{"compound": "the gas-phase dissociative electron attachment e⁻ + SnCl(NMe2)2 → Sn(NMe2)2⁻ + Cl", "method": "B2GP-PLYP-D3(BJ)//ωB97X-D3(BJ)", "remark": "not checked against measurements", "thermochemical threshold energy at 0 K [eV]": 1.81}
{"compound": "the gas-phase ion-pair formation e⁻ + SnCl3(SMe) → SnCl2(SMe)⁺ + Cl⁻ + e⁻", "method": "PBE0-D3(BJ)//ωB97X-D3(BJ)", "remark": "not checked against measurements", "thermochemical threshold energy at 0 K [eV]": 7.85}
{"compound": "gas-phase dissociative electron attachment e⁻ + SiMeCl3 → SiCl3⁻ + CH3", "method": "PBE0-D3(BJ)//ωB97X-D3(BJ)", "remark": "not checked against measurements", "thermochemical threshold energy at 0 K [eV]": 1.07}
{"compound": "gas-phase dissociative electron attachment e⁻ + As(OMe) → As + OCH3⁻", "method": "ωB97M-V//ωB97X-D3(BJ)", "remark": "not checked against measurements", "thermochemical threshold energy at 0 K [eV]": 1.22}
{"compound": "gas-phase ion-pair dissociation e⁻ + SbF₂Cl → SbF₂⁺ + Cl⁻ + e⁻", "method": "CCSD(T)//ωB97X-D3(BJ)", "remark": "not checked against measurements", "thermochemical threshold energy at 0 K [eV]": 8.69}
{"compound": "gas-phase ion-pair formation e⁻ + MoCl2(NCMe)2 → MoCl2(NCMe)⁻ + MeCN⁺ + e⁻", "system": "NCMe: acetonitrile", "method": "ωB97M-V//ωB97X-D3(BJ)", "remark": "not checked against measurements; a ground state's spin is unsure", "thermochemical threshold energy at 0 K [eV]": 10.85}
{"compound": "reaction ScI₂(g) + e⁻ → ScI(g) + I⁻(g)", "method": "CCSD(T)//ωB97X-D3(BJ)", "remark": "not checked against measurements; a ground state's spin is unsure", "thermochemical threshold energy at 0 K [eV]": 0.70}
{"compound": "the gas-phase dissociative ionization e⁻ + Be(OH) → Be + OH⁺ + 2 e⁻", "method": "PBE0-D3(BJ)//ωB97X-D3(BJ)", "remark": "not checked against measurements", "thermochemical threshold energy at 0 K [eV]": 17.62}
{"compound": "reaction InClBr(g) + e⁻ → InCl(g) + Br⁻(g)", "method": "r2SCAN-D4//ωB97X-D3(BJ)", "remark": "not checked against measurements", "thermochemical threshold energy at 0 K [eV]": -1.72}
{"compound": "gas-phase ion-pair formation e⁻ + As(iPr)Cl2 → As(iPr)Cl⁺ + Cl⁻ + e⁻", "method": "r2SCAN-D4//ωB97X-D3(BJ)", "remark": "not checked against measurements", "thermochemical threshold energy at 0 K [eV]": 7.68}
{"compound": "RuF₂(CO)⁻ + CO⁺ ion-pair channel of gas-phase RuF₂(CO)₂ under electron impact", "method": "PBE0-D3(BJ)//ωB97X-D3(BJ)", "remark": "not checked against measurements; a ground state's spin is unsure", "thermochemical threshold energy at 0 K [eV]": 12.70}
{"compound": "gas-phase dissociative electron attachment e⁻ + AlMe(O2CH) → Al(O2CH) + CH3⁻", "method": "r2SCAN-D4//ωB97X-D3(BJ)", "remark": "not checked against measurements", "thermochemical threshold energy at 0 K [eV]": 2.14}
{"compound": "reaction C₂H₆(g) + e⁻ → C₂H₅(g) + H⁻(g)", "system": "parent molecule: ethane", "method": "ωB97M-V//ωB97X-D3(BJ)", "remark": "not checked against measurements", "thermochemical threshold energy at 0 K [eV]": 3.50}
{"compound": "reaction PtCl₂(g) + e⁻ → PtCl(g) + Cl⁻(g)", "method": "r2SCAN-D4//ωB97X-D3(BJ)", "remark": "not checked against measurements", "thermochemical threshold energy at 0 K [eV]": 0.57}
{"compound": "the gas-phase dissociative ionization e⁻ + COS → CO + S⁺ + 2 e⁻", "method": "PBE0-D3(BJ)//ωB97X-D3(BJ)", "remark": "not checked against measurements", "thermochemical threshold energy at 0 K [eV]": 13.89}
{"compound": "gas-phase electron-impact dissociative ionization SiHFClI + e⁻ → Cl⁺ + SiHFI + 2e⁻", "method": "PBE0-D3(BJ)//ωB97X-D3(BJ)", "remark": "not checked against measurements", "thermochemical threshold energy at 0 K [eV]": 17.61}
{"compound": "gas-phase dissociative ionization e⁻ + Ta(CH2Ph)Cl4 → Ta(CH2Ph)Cl3⁺ + Cl + 2 e⁻", "method": "r2SCAN-D4//ωB97X-D3(BJ)", "remark": "not checked against measurements", "thermochemical threshold energy at 0 K [eV]": 10.09}
{"compound": "gas-phase ion-pair dissociation e⁻ + PtCl₃ → PtCl₂⁺ + Cl⁻ + e⁻", "method": "r2SCAN-D4//ωB97X-D3(BJ)", "remark": "not checked against measurements", "thermochemical threshold energy at 0 K [eV]": 8.87}
{"compound": "gas-phase ion-pair formation e⁻ + Nb(NtBu)H3 → NbH3⁻ + NtBu⁺ (rearranged) + e⁻", "method": "PBE0-D3(BJ)//ωB97X-D3(BJ)", "remark": "not checked against measurements; the double hybrid and the other functionals disagree", "thermochemical threshold energy at 0 K [eV]": 10.31}
{"compound": "the gas-phase dissociative ionization e⁻ + Ru(EtCp)Me(CO)2 → Ru(EtCp)(CO)2 + CH3⁺ + 2 e⁻", "method": "ωB97M-V//ωB97X-D3(BJ)", "remark": "not checked against measurements", "thermochemical threshold energy at 0 K [eV]": 12.08}
{"compound": "gas-phase DEA channel Mg(NCO)₂ + e⁻ → Mg(NCO) + NCO⁻", "method": "PBE0-D3(BJ)//ωB97X-D3(BJ)", "remark": "not checked against measurements", "thermochemical threshold energy at 0 K [eV]": 1.18}
{"compound": "the gas-phase dissociative ionization e⁻ + SnCl2(OH2) → SnCl(OH2)⁺ + Cl + 2 e⁻", "method": "PBE0-D3(BJ)//ωB97X-D3(BJ)", "remark": "not checked against measurements", "thermochemical threshold energy at 0 K [eV]": 10.47}
{"compound": "gas-phase dissociative ionization e⁻ + Te(SiMe3)Cl → Te(SiMe3) + Cl⁺ + 2 e⁻", "method": "r2SCAN-D4//ωB97X-D3(BJ)", "remark": "not checked against measurements", "thermochemical threshold energy at 0 K [eV]": 15.62}
{"compound": "reaction CCl₂I₂(g) + e⁻ → CCl₂I(g) + I⁻(g)", "method": "r2SCAN-D4//ωB97X-D3(BJ)", "remark": "not checked against measurements", "thermochemical threshold energy at 0 K [eV]": -1.62}